C<sub>22</sub>H<sub>24</sub>CuN<sub>6</sub>O<sub>10</sub> [P-1, No. 2] by r2SCAN+rVV10 -> 45 component of the elastic stiffness tensor in Voigt notation 1.7 GPa, 46 component of the elastic stiffness tensor in Voigt notation 2.2 GPa, 56 component of the elastic stiffness tensor in Voigt notation 0.2 GPa
V-W-Ru compound V<sub>3</sub>WRu<sub>2</sub> [P4/mmm, No. 123] by r2SCAN meta-GGA -> 11 component of the elastic stiffness tensor in Voigt notation 440 GPa, 12 component of the elastic stiffness tensor in Voigt notation 184 GPa, 13 component of the elastic stiffness tensor in Voigt notation 171 GPa, 33 component of the elastic stiffness tensor in Voigt notation 430 GPa, 44 component of the elastic stiffness tensor in Voigt notation 103 GPa, 66 component of the elastic stiffness tensor in Voigt notation 105 GPa